First-principles data

## W₂S₃Te [Cm], freestanding sheet, 2 layers
r2SCAN-L results
remark: doubtful
ionization potential (IP): 5.76 eV

## Sb₂SSeTe [C2/m], freestanding sheet, 3 layers
LDA results
ionization potential (IP): 5.00 eV

## SrLaAuSTe2 [Cmcm], (010) surface, 21.6 Å film
r²SCAN results
ionization potential (IP): 3.83 eV

## HgZn₂SSe₂ (010) [Imm2], 8.1 Å film
HISS results
ionization potential (IP): 6.19 eV

## BeZn₄S₃Te₂ (11-20) [R3m], 3.9 Å film
LDA results
ionization potential (IP): 6.08 eV

## BaPdSbO6 [P312], (11-20) surface, 10.5 Å film
HSE06 results
ionization potential (IP): 7.39 eV

## RbBiF₆ (11-20) [R-3], 11.7 Å film
PBEsol results
ionization potential (IP): 9.68 eV

## Pt₃TiTeSe₇ [Cm], freestanding sheet, 1 layer
r2SCAN+rVV10 results
remark: doubtful
ionization potential (IP): 5.69 eV

## CdZnO₂ (010) [Pna2₁], 10.3 Å film
PBEsol results
ionization potential (IP): 5.93 eV

## Al₃B₂As₅ (100) [I-4m2], 3.7 Å film
r²SCAN results
ionization potential (IP): 5.33 eV

## YGe₂NbO₆ (010) [Amm2], 9.3 Å film
LDA results
ionization potential (IP): 6.34 eV

## CaHfN₂ (11-20) [R-3m], 11.4 Å film
HSE06 results
ionization potential (IP): 3.54 eV

## Ta₃AsP₂ (11-20) [P-6m2], 6.6 Å film
HISS results
ionization potential (IP): 4.58 eV

## Ge₂PtS₂Te₂ [C2/m], freestanding sheet, 3 layers
rVV10 results
ionization potential (IP): 5.74 eV

## La₂GeI₂ [R-3m], freestanding sheet, 3 layers
LDA results
ionization potential (IP): 5.06 eV

## BeZn3Se4 [I-42m], (100) surface, 5.5 Å film
HSE06 results
ionization potential (IP): 6.34 eV

## Al₂O₃ (100) [Cmc2₁], 9.7 Å film
r²SCAN results
ionization potential (IP): 8.97 eV

## CdZn₂S₂Te (11-20) [P3m1], 10.2 Å film
PBEsol+D3(BJ) results
ionization potential (IP): 5.39 eV

## Tl₅BiTe₄, (110)-oriented slab, about 9 Å thick (on the ordered crystal's own axes)
PBEsol results
ionization potential (IP): 4.53 eV

## α-UO3 [P-3m1], (10-10) surface, 13.0 Å film
r2SCAN+D3(BJ) results
ionization potential (IP): 7.73 eV

## Fr₅Br₄I (100) [Immm], 5.2 Å film
TASK results
ionization potential (IP): 5.41 eV

## Ba₂ThAg₂Se₅ (010) [C2/m], 6.5 Å film
HISS results
ionization potential (IP): 4.95 eV

## SrMgH₄ (010) [Cmc2₁], 13.3 Å film
PBEsol results
ionization potential (IP): 4.77 eV

## GaAl₃As₂Sb₂ (11-20) [P3m1], 8.3 Å film
LDA results
ionization potential (IP): 5.19 eV